Computed values

orthorhombic NbPtAl(001) surface (Cmcm) by DFT-r2SCAN -> work function 4.10 eV
hexagonal LaNi₂Zn₃(112̄1) surface (P6/mmm), non-spin-polarized by DFT-r2SCAN -> work function 3.46 eV
orthorhombic Tb₅Ag₂Sb(111) surface (Fmmm) by r2SCAN+rVV10 -> work function 3.37 eV
hexagonal TiNiRh₂(0001) surface (P6₃/mmc) by DFT-r2SCAN -> work function 4.81 eV
rhombohedral Ti₃Mo₂Ru₂(011̄8) surface (R3̄m) by DFT-r2SCAN -> work function 3.63 eV
monoclinic BaHf₂S₄(001) surface (P2₁/m) by DFT-r2SCAN -> work function 1.76 eV
tetragonal Ho₂InGe₂(210) surface (P4/mbm) by DFT-r2SCAN -> work function 3.97 eV
CaCu5-type ThFe₅(112̄1) surface by DFT-r2SCAN -> work function 3.73 eV
triclinic SrLa₈Zr₇N₁₆(23̄1) surface (P1̄) by DFT-r2SCAN -> work function 1.54 eV
monoclinic Pd₅AgAu₃In(221) surface (C2/m) by DFT-r2SCAN -> work function 4.97 eV
hexagonal Lu₂IrAl₃(213̄0) surface (P6₃/mmc) by DFT-r2SCAN -> work function 3.55 eV
LaCu3 (Pmma), (001) surface by r2SCAN+rVV10 -> work function 2.94 eV
orthorhombic TiAl₂Ge(010) surface (Cmcm) by DFT-r2SCAN -> work function 4.01 eV
TaW2Co2NiB3 (P21/c), (001) surface, no spin by DFT-r2SCAN -> work function 4.26 eV
orthorhombic Sc₆Ni₅(011) surface (Immm), non-spin-polarized by DFT-r2SCAN -> work function 3.08 eV
tetragonal Sc₂C₃(112) surface (I4/mmm) by DFT-r2SCAN -> work function 3.10 eV
Ti3WGe4Sb4 (P4/nmm), (001) surface by DFT-r2SCAN -> work function 4.85 eV
orthorhombic Y₂Au(001) surface (Pnma) by DFT-r2SCAN -> work function 2.83 eV
orthorhombic Zr₂RhB₆(021) surface (Pbam) by DFT-r2SCAN -> work function 4.04 eV
hexagonal Hf₃Zr₂Pb₂B₈(0001) surface (P6̄m2) by DFT-r2SCAN -> work function 4.56 eV
hexagonal Ca₂Pd(101̄0) surface (P6̄2m) by DFT-r2SCAN -> work function 2.60 eV
monoclinic Sc₆GeS₃(103̄) surface (P2₁/m) by r2SCAN+rVV10 -> work function 3.24 eV
orthorhombic Cu₃Se₂S(100) surface (Cmcm) by DFT-r2SCAN -> work function 5.50 eV
Ta2B (P-3m1), (01-11) surface by DFT-r2SCAN -> work function 4.95 eV